First-principles data

[DFT (PBEsol)] calcium scandium niobium oxide Ca2ScNbO6 in P4/mmm: lattice parameter a = 3.987 Å, lattice constant c = 8.031 Å, mass density = 4.084 g/cm3, ⟨d_NN⟩ = 2.099 Å